Simulation summary

Task: estimate the one-shot HSE06 on r2SCAN+rVV10 orbitals and geometries result for a free-standing (111) film of 2 cation layers cut from monoclinic (P21/c) ZrO2 (with 4 H2O taken up on each face per 49 Å² cell) (remark: the same calculation in r2SCAN+rVV10 missed its lab check).
Answer: E$_{surf}$ (mean of both faces, relative to the crystal and free H2O at 0 K) -0.07 J/m² and average adsorption energy E$_{ads}$ per H$_{2}$O molecule, referenced to the clean slab (negative if favourable) -0.997 eV

Task: estimate the LDA on r2SCAN+rVV10 geometries result for a vacuum-separated Hf$_{0.5}$Zr$_{0.5}$O$_{2}$ (110) slab containing 6 cation planes and constructed from the tetragonal structure (space group P42/nmc) (orientation given in the axes of a 3.6 × 3.6 × 5.2 Å cell, Hf planes alternating with Zr planes, 1 NH$_{3}$ per surface, in-plane cell area 26 Å²) (remark: not checked against measurements; it may have no barrier to the lower form; only metastable).
Answer: E$_{surf}$ (mean of both faces, relative to the crystal and free NH3 at 0 K) 1.09 J/m², E − E$_{ref}$ (ref.: bulk monoclinic P21/c with isolated NH$_{3}$ at 0 K) 381.4 meV per cation and average adsorption energy E$_{ads}$ per NH$_{3}$ molecule, referenced to the clean slab (negative if favourable) -1.802 eV